Calculated properties

AlAg2Y3 (P-3m1, trigonal) by r2SCAN+SOC => average volume per atom 23.8 Å³ per atom